fcc Al(111) / one sheet of graphene / fcc Al(111) junction, listed from the bottom up, matched at 3:4:3 surface cells, strained by up to 0.2%, each crystal's close-packed rows turned from the last one's by 30° then 30°, the two leads twinned, taking the sheet's zigzag rows by PBEsol + Landauer transport (remark: the same calculation in r2SCAN missed its lab check on sharp joins of pure metals; an idealized interface) → area-normalized resistance 43.4 fΩ m², mean electron reflection probability 98.4 %, area-normalized Landauer conductance 0.02269 ×10¹⁵ S/m²
Al (Fm-3m, cubic), (111) cleavage through a layer of substitutional Nb on Al sites, Nb areal density 3.63 nm⁻², i.e. 1 per 4 in-plane primitive cells, uncharged cell, interlayer spacing 2.30 Å at the cut by DFT-r2SCAN → unrelaxed E_sep (opening δ = 2.2 Å) 1.964 J/m², rigid separation energy in the large-separation limit 2.185 J/m²
SiC (P63mc), slip by 1/3[-1100] on (0001), 4H polytype, in the glide set, under 3% tensile strain along the plane's normal, counting the work against that constant stress by HSE06 on r²SCAN geometries (remark: not checked against measurements) → γus (normal relaxation only) 3007 mJ/m², generalised stacking fault energy at complete slip, with relaxation restricted to the normal direction 13.7 mJ/m²
β-phase Si₃N₄ (0001) surface with areal densities of 6.0 NH₂/nm² and 6.0 NH/nm², band of the N-H stretch of weakly hydrogen-bonded NH bonded to two Si (mixed with the antisymmetric N-H stretch of NH2 bonded to Hf and Si; one mode per cell) at the reacting site after the step N-H* + Hf(NMe2)4 → N-Hf(NMe2)3* + HNMe2, 1.5 nm² supercell by r²SCAN+rVV10 (remark: the product may have lower forms) → average length of the bonds undergoing the stretching vibration 1.012 Å, Cartesian spring constant between the bonded atoms along the internuclear axis 41.2 eV/Å², participation of the named motion in the band 77 %, length of the H···N hydrogen bond 2.23 Å
one Ni atom on free-standing pristine monolayer 1H-MoS2, at 2% biaxial tension, where it lands, in a periodic sheet of 81 atoms by r²SCAN+rVV10 → highest occupied level relative to vacuum on the atom side -5.72 eV, LUMO level, with the atom-side vacuum level as zero -4.56 eV
gas-phase EI fragmentation pathway Zn(NCO)₂ + e⁻ → [Zn(NCO)]⁺ + NCO + 2e⁻ by ωB97M-V//ωB97X-D3(BJ) (remark: not checked against measurements) → thermochemical threshold at 0 K 13.26 eV
bare ruthenium(0001), reaction Ru(dmpd)2 → C14H21Ru* + H* (by C-H scission; Ru(dmpd)2 = bis(2,4-dimethylpentadienyl)ruthenium) at a full inhibitor layer of acetylacetone (enol) (bound by Hacac → C5H7O2* + ½ H2; 2.5 per nm²), 1.57 nm² surface unit cell by optB88-vdW//r²SCAN+rVV10 (remark: not checked against measurements; the inhibitors move aside, over an unknown barrier) → ΔE_rxn (separated reactants → adsorbed products) -0.10 eV
Cl on O's site in amorphous In-Ga oxide (In:Ga = 1:1), charge +1, as a chloride ion, with Cl bonded to Ga at 2.45 Å, In at 2.51 Å, Ga at 2.60 Å, In at 2.85 Å by DFT-r2SCAN (remark: a learned potential made the glass) → highest harmonic wavenumber of the defect with the host atoms frozen 261 1/cm, Bader charge of that Cl -0.65 e
La–Y co-doped polar o-phase Hf₀.₅Zr₀.₅O₂ (Pca2_1) with La on 3.12% and Y on 3.12% of cation sites, compensated by vacancies on 1.56% of O sites, fully relaxed, one Hf₁₅Zr₁₅LaYO₆₃ SQS, lowest unconstrained polarization switching pathway found for 32 f.u. by DFT (LDA) (remark: not checked against measurements) → transition-state energy for polarization switching, relative to the initial polar state 32.6 meV per formula unit
an isolated pair of neutral Se and Ru atoms, lowest electronic state found, positive if the Ru end is positive by scalar-relativistic r²SCAN → permanent dipole moment (PDM) at R = 0.7 Å -2.54 D, permanent dipole moment (PDM) at R = 0.8 Å -2.50 D, permanent dipole moment (PDM) at R = 0.9 Å -1.76 D, permanent dipole moment (PDM) at R = 1 Å -0.34 D, permanent dipole moment (PDM) at R = 1.1 Å -1.92 D, permanent dipole moment (PDM) at R = 1.2 Å -1.15 D
diamond cubic Si, substitutional Au impurity, charge +1, spin 1, about Cs symmetry, nucleus: Si with 4 Si at 2.35 to 2.36 Å, 5.95 Å from the atom with the most spin, mean of 2 alike by DD-PBE0 on HSE06 geometries (remark: the ground state is unsure) → ∫(ρ↑ − ρ↓) dV over the atom's Voronoi cell 0.029 electrons
InGaZnO₄ in the amorphous state, O atom (bonded to 2 Ga and 2 Zn; to 1 Ga and 2 Zn without the defect; 3.53 Å from the defect) at an O vacancy (charge 0; the missing O was bonded to 2 Ga and 2 Zn; nearest metals Ga at 1.4 Å, Zn at 1.6 Å, Zn at 2.3 Å, Ga at 2.4 Å and Zn at 3.5 Å) by DFT-r2SCAN (remark: such values missed their lab check; a learned potential made the glass) → nuclear quadrupole coupling constant C_Q of ¹⁷O -3.01 MHz, asymmetry ηQ of the quadrupole coupling tensor 0.35
corundum (Al₂O₃), interstitial O, charge +2, spin 1, about C1 symmetry, nucleus: O with 1 O at 1.33 Å and 1 Al at 1.87 Å, part of the defect and with the most spin by r²SCAN on HSE06 geometries (remark: a lower, rearranged state exists; the ground state is unsure) → ¹⁷O quadrupole coupling constant -12.9 MHz, ∫(ρ↑ − ρ↓) dV over the atom's Voronoi cell 0.660 electrons
dissociation of MnBr(CO)₃⁺ into MnBr(CO)₂⁺ and CO in the gas phase by ωB97M-V//ωB97X-D3(BJ) (remark: not checked against measurements; far from the other functionals) → energy of dissociation at 0 K 0.73 eV
bimolecular surface reaction of Zn(C₂H₅)₂F and MoO₂F adsorbates to MoO₂(C₂H₅)F and Zn(C₂H₅)F adsorbates on the (110) face of molybdenum by rev-vdW-DF2 (remark: this method missed its lab check; a bond is so stretched that an adsorbate may be little more than its pieces; the barrier may be far too high, as the path may not begin at the reactant's lowest pose; only an estimate, as no saddle converged) → transition-state energy relative to the separately adsorbed reactants 1.16 eV
the gas-phase dissociation ZrCl4(C2H4) → ZrCl4 + C2H4 by PBE0-D3(BJ)//ωB97X-D3(BJ) (remark: not checked against measurements) → bond dissociation energy D_0 0.22 eV
gas-phase reaction GaHBr2 → GaHBr + Br by a collision-limit estimate on CCSD(T)//PBE0-D3(BJ) (remark: not checked against measurements) → maximum possible log10 k∞ at 200 °C, k∞ in s⁻¹ -23.6, maximum possible log10 k∞ at 300 °C, k∞ in s⁻¹ -16.6, maximum possible log10 k∞ at 400 °C, k∞ in s⁻¹ -11.6
tetragonal (P42/nmc) HfO2 with Be on 3.12% of the cation sites and compensating vacancies on 1.56% of the O sites, clamped to the polar phase's (001) plane at 0% biaxial strain, in its own lowest orientation, one quasi-random Hf31BeO63 cell by DFT-PBEsol (remark: the same calculation in r2SCAN+rVV10 missed its lab check; the tetragonal cell is distorted, and is tetragonal only on average) → average low-frequency dielectric constant at constant strain 34.0, zero-frequency out-of-plane permittivity, strain-clamped, with in-plane fourfold axis 37.2, smallest principal static relative permittivity, strain-clamped 20.5, intermediate principal clamped static permittivity ε^S 37.2, largest eigenvalue of the static dielectric tensor at fixed strain 44.3
clean (110) surface of tungsten, C atom (in C4H4; bonded to H and 2 C, and to W of the surface) of reacted thiophene (split into C4H4 (on W) and S (on W)), adsorbed at an areal density of 0.88/nm² by RPBE ΔSCF on r²SCAN+rVV10 geometries (remark: not checked against measurements; other products may be lower) → core-level C 1s binding-energy shift (relative to C bonded to H and 2 C in gaseous thiophene, after adding the adsorbate-free surface's work function) -1.61 eV
the reaction RhH(PF3)2* → RhH(PF3)* + PF3* on Rh(111) by harmonic transition-state theory on rev-vdW-DF2 (remark: this method missed its lab check on barriers; a bond is so stretched that an adsorbate may be little more than its pieces; a ligand is bound by another atom than usual) → base-10 logarithm of the forward reaction rate constant in s⁻¹ at 200 °C 12.0, base-10 logarithm of the forward reaction rate constant in s⁻¹ at 300 °C 12.1, base-10 logarithm of the forward reaction rate constant in s⁻¹ at 400 °C 12.2
bare C54-TiSi2(001), MoCl5 adsorbed on a full inhibitor layer of butylphosphonic acid (bound by BuPO3H2 → PC4H10O3* + H*; 3.8 per nm²), less one molecule per cell,, 1.57 nm² cell, gas at 10 Pa by transition-state theory on rev-vdW-DF2//r²SCAN+rVV10 (remark: not checked against measurements; the adsorbed precursor is ionized, so this holds only at about one per cell; the slab has a lower form; with estimated vibrations) → log10 θeq of the intact molecule at 400 °C, neglecting reactions -1.0
Mg-alloyed BaTiO₃ perovskite with 1 Mg on the Ba sublattice per 8 formula units, sp. gr. P4mm, zero applied stress, pseudo-cubic basis with c ≥ b ≥ a by DFT (LDA) (remark: not checked against measurements; the cell is polar, so this may be a frozen ferroelectric's response; includes local shifts around the defects) → ionic polarisation (point-charge model, formal valences) 32.3 μC/cm2
EtOH adsorbed on amorphous HfO2 with 6.7 F per nm², adsorbed without dissociation, 0.84/nm² by r²SCAN+rVV10 (remark: not checked against measurements; one small patch, and a learned potential made the glass; the surface is metastable, as it has a lower form; a bond of the surface opens) → energy of adsorption, negative when adsorption is favorable -1.61 eV
GeSe₂ in the amorphous state, reaction Se-Se + HF → Se-F + H-Se of one molecule with one Se-Se bond, at one 2.31 Å bond picked as typical, with the attacked Se bonded to 1 Se and 1 Ge, and the leaving Se to 1 Se and 1 Ge at an angle of 100° to the bond, in the product by r²SCAN+rVV10 (remark: a learned potential made the glass; the attacked bond doesn't fully break) → QTAIM charge of the attacked Se center 0.48 e, leaving Se Bader charge 0.03 e, QTAIM charge of the molecule's F atom -0.62 e, Bader charge on the transferred H atom 0.05 e